DFT results

- ordered Sn₀.₃₇₅Ge₀.₆₂₅ in R3m: PET-MAD-S 1.6 (machine-learned potential) E_f 0.08 eV/atom
- Ir₂Ni in P3̄m1, keeping the RuIr₂ lattice: optB88-vdW magnetic moment 0.14 μB per atom
- InCsO₂ in R3m: PBEsol (remark: without LO-TO splitting) highest-frequency Γ mode without LO–TO splitting 445 cm⁻¹
- Pb2MgSnSe4 in P2/m, +1.5% uniaxial strain along [010]: HISS mean atomic volume 26.7 A^3/atom
- MgHfPd2 in Fm-3m, +3% biaxial strain in the (111) plane: LAK density of electronic states g(E) within roughly 0.2 eV on either side of the Fermi level 0.545 states/eV per atom, average Fermi velocity 6.347 10⁵ m/s, strain energy E_s 18.64 meV atom⁻¹, average in-plane stress (σ_xx + σ_yy)/2 (tensile > 0) 5.413 GPa
- Ag2SeI4 in I4/m: optB88-vdW (remark: without LO-TO splitting) highest-frequency Γ mode without LO–TO splitting 136 cm⁻¹
- HgRu₃SiGe in I4/mmm: PET-OMat-S (machine-learned potential) mean atomic volume 14.7 A^3/atom
- AlPtPd₂ in P4/mmm: r2SCAN C13 180.5 GPa, C33 238.5 GPa, C44 94.39 GPa, ν (Hill average) 0.356, longitudinal sound velocity v_l (polycrystalline) 4.784 km s⁻¹, S-wave velocity of the polycrystalline material 2.261 km s⁻¹
- Ga₂BaSe₂Te₂ in Cccm: r2SCAN (remark: doubtful: two programs disagree under PBEsol) harmonic average of the effective mass of holes over crystal directions 0.660 m₀
- ordered Sn₀.₂₅Si₀.₇₅ in Pmmn, -4.5% axial strain along [010] at fixed cross-section: r2SCAN strain energy E_s 25.02 meV atom⁻¹, uniaxial tensile stress (negative in compression) -7.869 GPa
- TiBaN₂ in P4/nmm: WC incompressibility 116 GPa
- K2AuBi in Cmcm: PBEsol (remark: without LO-TO splitting) highest-frequency Γ mode without LO–TO splitting 155 cm⁻¹